Calculated properties

## PuPb3O6 in R-3, no. 148
r2SCAN+U results
number of electrons in occupied 5f states per Pu atom: 4.6
occupied Pu 5f band center relative to the valence band maximum: -2.16 eV
number of electrons in occupied 2p states per O atom: 4.7
occupied O 2p band center relative to the valence band maximum: -2.57 eV